Simulation summary

compound & symmetry & theory & remark & result \\
\hline
monoclinic barium calcium tin telluride (Ba2CaSnTe4) & #10 & r²SCAN+rVV10 & - & C11 65.1 GPa; C12 19.4 GPa; C13 29.3 GPa; C22 62.2 GPa; C23 28.2 GPa; C33 55.2 GPa \\
orthorhombic Sr3WO5Cl2 & #63 & r²SCAN shifted to the HSE06 gap & - & static refractive index n(0) 1.83; optical dielectric constant 3.34; real refractive index (589 nm) 1.86; optical anisotropy Δn in the long-wavelength limit 0.031; optical anisotropy Δn (589 nm) 0.036; Abbe number V_d 41 \\
tetragonal intermetallic Rh2ZrIn & #139 & DFT-r2SCAN & - & reflectance dip wavelength 500 nm; reflectance at the dip 45 % \\
cubic copper manganese iron oxide (CuMnFe4O8) & #216 & DFT-HSE06 & - & calculated energy gap 1.62 eV \\
cubic intermetallic ScMgIrCu & #216 & DFT-r2SCAN & - & σ_abs/V for a small spherical nanoparticle in water at λ = 400–700 nm 22 μm²/μm³; σ_abs/V for a small spherical nanoparticle in water at λ = 700–1350 nm 4.8 μm²/μm³ \\
tetragonal ordered Sr0.25Ca0.75Se & #123 & r²SCAN+rVV10 & - & formation energy relative to the convex hull 18 meV atom⁻¹; cohesive energy of the solid 4.76 eV per atom; density 4.03 g cm⁻³ \\
monoclinic thallium silver zirconium telluride (TlAgZrTe3) & #11 & r²SCAN+rVV10 & - & ⟨q_Bader⟩(Tl) 0.51 e; ⟨q_Bader⟩(Ag) 0.03 e; ⟨q_Bader⟩(Zr) 1.78 e; ⟨q_Bader⟩(Te) -0.77 e \\
tetragonal intermetallic Na4CdTl3 & #115 & DFT-r2SCAN & - & Cd 4d PDOS per atom integrated over occupied states 10; occupied Cd 4d band centre relative to E_F -9.07 eV; Tl 6s PDOS per atom integrated over occupied states 1.6; occupied Tl 6s band centre relative to E_F -6.47 eV; Tl 6p PDOS per atom integrated over occupied states 2.5; occupied Tl 6p band centre relative to E_F -1.90 eV \\
MgIn15Bi4 & P4/mmm & r²SCAN+rVV10 & - & ⟨q_Bader⟩(Mg) 1.45 e; ⟨q_Bader⟩(In) -0.02 e; ⟨q_Bader⟩(Bi) -0.29 e \\
Rh5In7 & I4mm & DFT-r2SCAN & - & ε″ (interband, 0.5 eV) 101; ε″ (interband, 0.75 eV) 58; ε″ (interband, 1 eV) 36; ε″ (interband, 1.25 eV) 28; ε″ (interband, 1.5 eV) 24; ε″ (interband, 2 eV) 17 \\
ScPaV2O8 & I-4 & r²SCAN shifted to the HSE06 gap & - & static refractive index n(0) 2.42; optical dielectric constant 5.84; real refractive index (589 nm) 2.71; optical anisotropy Δn in the long-wavelength limit 0.037; optical anisotropy Δn (589 nm) 0.064; E_onset (direct absorption, α = 1/μm) 2.34 eV \\
orthorhombic sodium silver manganese bromide (NaAgMnBr4) & #74 & r²SCAN+U+rVV10 shifted to the HSE06 gap & - & refractive index n_a at 589 nm 1.93; refractive index n_b at 589 nm 1.91; RI at 589 nm (along c) 1.92 \\
monoclinic La6Ge2SiSe3 & #12 & r²SCAN+rVV10 & metallic, and in good metals electrons carry most of the heat & ratio of bulk modulus to shear modulus 1.73; longitudinal speed of sound 4.38 km s⁻¹; sound velocity v_T (shear mode) 2.51 km s⁻¹; mean sound velocity v_m 2.78 km s⁻¹; Debye temperature T_D 268 K; theoretical minimum κ_L 0.54 W m-1 K-1 \\
trigonal molybdenum chromium gallium carbide (Mo3CrGa2C2) & #156 & DFT-r2SCAN & - & ε″ (interband, 0.5 eV) 38; ε″ (interband, 0.75 eV) 34; ε″ (interband, 1 eV) 34; ε″ (interband, 1.25 eV) 32; ε″ (interband, 1.5 eV) 28; ε″ (interband, 2 eV) 17 \\
orthorhombic K2UOSe3 & #71 & r²SCAN+rVV10 shifted to the HSE06 gap & - & calculated absorption onset energy minus bandgap 0.05 eV; E_onset (direct absorption, α = 10/μm) 1.61 eV; direct optical absorption coefficient α at λ = 589 nm 10 per μm; η_max of an ideal 0.5 μm thick solar cell (direct transitions only) 31.7 % \\
KIr4O8 & I4/m & DFT-HSE06 & - & calculated band gap in one spin channel 3.07 eV \\
orthorhombic intermetallic Nb8Ga & #69 & DFT-r2SCAN & - & C44 53.7 GPa; C55 36.5 GPa; C66 53.7 GPa \\
NaSbO2 & C2/c & DFT-r2SCAN & - & formation energy -1.62 eV per atom \\
FeMoF5 & C2/c & r²SCAN+U & - & CBM effective mass 1.00 m_0 \\
triclinic actinium cobalt iron oxide (Ac4Co3FeO12) & #2 & r²SCAN+U shifted to the HSE06 gap & - & calculated absorption onset energy minus bandgap 0.48 eV; E_onset (direct absorption, α = 10/μm) 2.36 eV; direct optical absorption coefficient α at λ = 589 nm 0.00 per μm; η_max of an ideal 0.5 μm thick solar cell (direct transitions only) 12.1 % \\
LuAlO3 & R-3c & DFT-r2SCAN & - & electron effective mass for density of states calculations 0.44 m_0; conduction-band effective DOS at room temperature 7.4e+18 per cm³; energy separation between the two lowest conduction bands 0.10 eV; effective mass (holes) 1.1 m_0; density-of-states mass m_d* for holes 1.7 m_0; effective valence band density of states (300 K) 5.4e+19 per cm³ \\
tetragonal yttrium silver arsenide (YAgAs2) & #129 & DFT-r2SCAN & - & ⟨ε_2^inter⟩ (800–2500 nm) 14 \\
HfTi5Zn4 & P4/mmm & DFT-r2SCAN & - & ε″ (interband, 0.5 eV) 53; ε″ (interband, 0.75 eV) 45; ε″ (interband, 1 eV) 34; ε″ (interband, 1.25 eV) 31; ε″ (interband, 1.5 eV) 28; ε″ (interband, 2 eV) 21 \\
triclinic C10H12IN3O & #2 & r²SCAN+rVV10 shifted to the HSE06 gap & - & static refractive index n(0) 1.86; optical dielectric constant 3.46; real refractive index (589 nm) 1.93; optical anisotropy Δn in the long-wavelength limit 0.449; optical anisotropy Δn (589 nm) 0.542; Abbe number V_d 14 \\
orthorhombic ytterbium nickel silicide (YbNi5Si3) & #62 & DFT-r2SCAN & - & density of states at the Fermi level with spin-orbit coupling 1.11 per eV per atom \\
hexagonal magnesium nickel phosphide (Mg5Ni9P7) & #174 & DFT-r2SCAN & - & σ_abs/V for a small spherical nanoparticle in water at λ = 400–700 nm 17 μm²/μm³; σ_abs/V for a small spherical nanoparticle in water at λ = 700–1350 nm 6.1 μm²/μm³ \\
hexagonal manganese copper antimonide (Mn2Cu3Sb4) & #194 & DFT-r2SCAN & - & saturation magnetic polarisation J_s 0.42 T; spin polarization P at the Fermi energy 29 % \\
BaLa2Zn3 & P4/mmm & DFT-r2SCAN & - & Ba 5p PDOS per atom integrated over occupied states 6.0; occupied Ba 5p band centre relative to E_F -14.17 eV; La 5d PDOS per atom integrated over occupied states 2.8; occupied La 5d band centre relative to E_F -1.53 eV; La 4f PDOS per atom integrated over occupied states 0.2; occupied La 4f band centre relative to E_F -0.88 eV \\
trigonal intermetallic SrMgCu2Zn2 & #164 & DFT-r2SCAN & - & ε″ (interband, 0.5 eV) 19; ε″ (interband, 0.75 eV) 12; ε″ (interband, 1 eV) 22; ε″ (interband, 1.25 eV) 19; ε″ (interband, 1.5 eV) 18; ε″ (interband, 2 eV) 12 \\
monoclinic Sr4GeSb & #15 & DFT-r2SCAN & - & formation energy -0.78 eV per atom \\
tetragonal Ca2Rh5B2Bi & #127 & DFT-r2SCAN & - & Bi 6p PDOS per atom integrated over occupied states 3.4; occupied Bi 6p band centre relative to E_F -4.00 eV \\
cubic intermetallic NbFe4Ir & #216 & DFT-r2SCAN & - & average Bader volume per Nb atom 13.3 Å3; average Bader volume per Fe atom 11.2 Å3; average Bader volume per Ir atom 19.9 Å3 \\